Simulation summary

According to HSE06@PBE, a (010)-oriented beta-BiF<sub>3</sub> surface (7.2 Å film) has a calculated energy gap of 5.89 eV.